DFT results

Y<sub>3</sub>GaO<sub>6</sub> (yttrium gallium oxide) [Cmc2<sub>1</sub>, orthorhombic], 4 GPa by HSE06 -> cell volume per atom 12.9 A^3/atom
CdPt<sub>5</sub>As (cadmium platinum arsenide) [P4/mmm, tetragonal] by PBEsol (remark: without LO-TO splitting) -> top zone-centre optical mode 236 cm-1
KPSeTe [Cc, monoclinic] by PBEsol -> B<sub>0</sub> 11 GPa
Ga3Al2AsSb4 [R3m] by PET-OMAD-S (machine-learned potential) -> enthalpy of formation -0.14 eV/atom
RbNaZn<sub>2</sub>As<sub>2</sub> (rubidium sodium zinc arsenide) [P-3m1, trigonal] by PET-OMat-S (machine-learned potential) -> cell volume per atom 26.1 A^3/atom
rhombohedral NaRuF₆ [R3̄], -0.5% (0001) biaxial strain by HSE06 (remark: doubtful: it relaxed to a cell whose proportions differ from the given one's by over 8%; without LO-TO splitting) -> top zone-centre optical mode 687 cm-1
T′-CuLa<sub>2</sub>O<sub>4</sub>, (001) in-plane biaxial strain of +2%, no out-of-plane cell relaxation by HSE06 -> density of electronic states g(E) within roughly 0.2 eV on either side of the Fermi level 0.089 states/eV per atom
MoW3O8 [Pm-3m] by HISS -> electron effective mass 0.89 mₑ
NaIn<sub>2</sub>Br<sub>3</sub> (sodium indium bromide) [Immm, orthorhombic] by PBEsol -> enthalpy of formation -1.00 eV/atom
ordered In<sub>2</sub>Se<sub>2.5</sub>S<sub>0.5</sub> [Pm, monoclinic] by TPSS (remark: doubtful: it includes the strain energy of another functional's geometry) -> enthalpy of formation -0.54 eV/atom
AlNbO<sub>4</sub> (aluminum niobium oxide) [P2/c, monoclinic], (100) biaxial strain, ε = -2% by PBEsol -> static relative permittivity 21.4 [experiment: unstrained AlNbO4 (C2/m): static permittivity = 12 (ceramic, microwave frequency)]
PtPdSi [F-43m] by PET-OMAD-S (machine-learned potential) -> longitudinal acoustic velocity (polycrystalline average) 4.561 km s⁻¹, polycrystalline transverse sound velocity 1.846 km s⁻¹, Debye temperature derived from elastic moduli 251.9 K
ScAlN2 [P3m1], -1.5% uniaxial strain along [11-20] by HSE06 -> calculated E<sub>g</sub> 4.37 eV
Sr<sub>2</sub>MgSb<sub>2</sub> (strontium magnesium antimonide) [Cmc2<sub>1</sub>, orthorhombic], -1.6% strain applied along the [001] axis by r2SCAN+SOC -> cell volume per atom 34.0 A^3/atom
BrPZn<sub>2</sub> [I-42d, tetragonal], -0.5% strain applied along the [001] axis by r2SCAN -> E<sub>strained</sub> − E<sub>unstrained</sub> 0.081 meV atom⁻¹, stress along the uniaxial loading direction (positive for tension) -0.223 GPa
intermetallic Mg<sub>2</sub>PtPd [I4/mmm, tetragonal] by r2SCAN -> density of electronic states g(E) within roughly 0.2 eV on either side of the Fermi level 0.233 states/eV per atom, average v<sub>F</sub> 10.23 10⁵ m/s, unscreened plasma energy averaged over polarisation directions 6.879 eV, ħω_p,ab 6.309 eV, free-carrier plasma energy in the c direction 7.896 eV, (ρλ)_avg over directions 12.02 10⁻¹⁶ Ω m²